DFT results

BaHgPa2O7 [I-4m2]
functional: DFT-r2SCAN
electrons per atom (filled shells, Ba 5p): 5.9
band centre from the valence band top (filled shells, Ba 5p): -10.82 eV
electrons per atom (filled shells, Hg 5d): 9.9
band centre from the valence band top (filled shells, Hg 5d): -5.19 eV
electrons per atom (filled shells, Pa 6d): 1.6
band centre from the valence band top (filled shells, Pa 6d): -3.04 eV

HfS6Zr3 [C2/m]
functional: DFT-r2SCAN
electrons per atom (filled shells, Hf 5d): 2.9
electrons per atom (filled shells, Zr 4d): 2.9
electrons per atom (filled shells, S 3p): 4.6
band centre from the Fermi level (filled shells, S 3p): -4.56 eV

HfRb2S6U [R-3m]
functional: r2SCAN+rVV10
electrons per atom (filled shells, Rb 4p): 6.0
band centre from the valence band top (filled shells, Rb 4p): -10.34 eV
electrons per atom (filled shells, U 6d): 3.0
electrons per atom (filled shells, U 5f): 2.8
band centre from the valence band top (filled shells, U 5f): -1.75 eV
electrons per atom (filled shells, Hf 5d): 2.6

BaO7Si2Ti [C2]
functional: DFT-r2SCAN
electrons per atom (filled shells, Ba 5p): 5.9
band centre from the valence band top (filled shells, Ba 5p): -9.82 eV
electrons per atom (filled shells, Ti 3d): 1.9
band centre from the valence band top (filled shells, Ti 3d): -3.40 eV
electrons per atom (filled shells, Si 3p): 0.9
band centre from the valence band top (filled shells, Si 3p): -4.31 eV

H9Li2Re [Cm]
functional: DFT-r2SCAN
electrons per atom (filled shells, Re 5d): 6.1
band centre from the valence band top (filled shells, Re 5d): -1.76 eV
electrons per atom (filled shells, H 1s): 1.2
band centre from the valence band top (filled shells, H 1s): -1.90 eV

AuBi2Pd6 [C2/m]
functional: DFT-r2SCAN
electrons per atom (filled shells, Bi 6p): 3.0
band centre from the Fermi level (filled shells, Bi 6p): -4.21 eV

Sr2Mg15Ag2 [R-3m]
functional: DFT-r2SCAN
electrons per atom (filled shells, Ag 4d): 9.9
band centre from the Fermi level (filled shells, Ag 4d): -4.73 eV

Mo2O9SbY [C2/c]
functional: DFT-r2SCAN
electrons per atom (filled shells, Y 4d): 1.0
band centre from the valence band top (filled shells, Y 4d): -3.41 eV
electrons per atom (filled shells, Mo 4d): 3.4
band centre from the valence band top (filled shells, Mo 4d): -4.27 eV
electrons per atom (filled shells, Sb 5s): 1.5
band centre from the valence band top (filled shells, Sb 5s): -5.59 eV

AsPSe4 [C2/c]
functional: r2SCAN+rVV10
electrons per atom (filled shells, As 4s): 1.9
band centre from the valence band top (filled shells, As 4s): -10.46 eV
electrons per atom (filled shells, As 4p): 2.7
electrons per atom (filled shells, P 3p): 3.0
electrons per atom (filled shells, Se 4p): 4.3
band centre from the valence band top (filled shells, Se 4p): -2.75 eV

K2S6Sc2U [C2/m]
functional: r2SCAN+rVV10
electrons per atom (filled shells, S 3p): 4.8
band centre from the valence band top (filled shells, S 3p): -2.86 eV

Bi3O7Ta [C2221]
functional: DFT-r2SCAN
electrons per atom (filled shells, Bi 6s): 1.8
band centre from the valence band top (filled shells, Bi 6s): -8.33 eV
electrons per atom (filled shells, Bi 6p): 1.3
band centre from the valence band top (filled shells, Bi 6p): -3.96 eV
electrons per atom (filled shells, Ta 5d): 2.3
band centre from the valence band top (filled shells, Ta 5d): -4.40 eV

Cl6CrCsY [C2]
functional: r2SCAN+U+rVV10
electrons per atom (filled shells, Cs 5p): 6.0
band centre from the valence band top (filled shells, Cs 5p): -8.00 eV
electrons per atom (filled shells, Y 4d): 1.6
electrons per atom (filled shells, Cr 3d): 4.6
band centre from the valence band top (filled shells, Cr 3d): -1.87 eV
electrons per atom (filled shells, Cl 3p): 5.5

FrInTl2 [P21/m]
functional: DFT-r2SCAN
electrons per atom (filled shells, Tl 6s): 1.6
band centre from the Fermi level (filled shells, Tl 6s): -5.98 eV
electrons per atom (filled shells, Tl 6p): 1.8
band centre from the Fermi level (filled shells, Tl 6p): -2.41 eV
electrons per atom (filled shells, In 5s): 1.3
band centre from the Fermi level (filled shells, In 5s): -4.86 eV

In2Mg8Sn [C2/m]
functional: DFT-r2SCAN
electrons per atom (filled shells, In 5s): 1.6
band centre from the Fermi level (filled shells, In 5s): -5.54 eV
electrons per atom (filled shells, In 5p): 3.3
band centre from the Fermi level (filled shells, In 5p): -2.76 eV
electrons per atom (filled shells, Sn 5s): 1.8
band centre from the Fermi level (filled shells, Sn 5s): -7.54 eV

Sb2SnTi4 [I-42d]
functional: DFT-r2SCAN
electrons per atom (filled shells, Sb 5s): 1.5
band centre from the Fermi level (filled shells, Sb 5s): -10.42 eV
electrons per atom (filled shells, Sb 5p): 3.8
band centre from the Fermi level (filled shells, Sb 5p): -3.78 eV

Sb4Sc3Zr [Cmmm]
functional: r2SCAN+rVV10
electrons per atom (filled shells, Sc 3d): 1.9
band centre from the Fermi level (filled shells, Sc 3d): -2.55 eV
electrons per atom (filled shells, Zr 4d): 3.0
band centre from the Fermi level (filled shells, Zr 4d): -2.83 eV
electrons per atom (filled shells, Sb 5s): 1.6
band centre from the Fermi level (filled shells, Sb 5s): -9.83 eV